Computed values

We ran r2SCAN on Zr$_{4}$O [Cmce] and found that its Zr–O nearest-neighbor distance is 2.26 Å.
When Mo$_{3}$NbTa [C2/m] is calculated with r2SCAN, the plasma energy ħω_p is 6.48 eV, the root-mean-square Fermi velocity is 7.28 ×10⁵ m/s, the product of electrical resistivity ρ and carrier mean free path λ is 9.05 ×10⁻¹⁶ Ω m², the minimum plasma energy ħω_p is 5.94 eV, the plasma frequency along the direction where it is highest is 6.78 eV and the resistivity scaling figure of merit ρλ for the best axis is 8.39 ×10⁻¹⁶ Ω m².
We ran r2SCAN on ZnCuCaSi$_{2}$ [I$\bar{4}$m2] and found that its mean atomic volume is 16.8 Å^3/atom.
We ran r²SCAN+rVV10 on Bi2AsSe [R-3m] and found that its average Bader volume per Bi atom is 26.6 Å3, its average Bader volume per As atom is 26.5 Å3 and its average Bader volume per Se atom is 28.8 Å3.
We ran r2SCAN on AlPt$_{4}$Mg$_{2}$Y [R$\bar{3}$m] and found that its Re ε$_{r}$ at 633 nm wavelength is -14 and its ε″(633 nm) is 15.
We ran r²SCAN+rVV10 on β-vanadium(V) oxide and found that its conduction-band effective mass is 1.20 m0.
We ran r²SCAN+SOC on Cs5AgO2Te [P4/mmm] and found that its r2SCAN band gap with spin-orbit coupling is 1.44 eV.
When Cr2MnPd9 [P4/mmm] is calculated with r2SCAN, the 3d orbital population per Cr atom (occupied states) is 4.8, the Cr 3d-band center vs. E$_{F}$ (occupied states) is -1.83 eV, the 3d orbital population per Mn atom (occupied states) is 5.4, the Mn 3d-band center vs. E$_{F}$ (occupied states) is -3.22 eV, the 4d orbital population per Pd atom (occupied states) is 9.3 and the Pd 4d-band center vs. E$_{F}$ (occupied states) is -2.77 eV.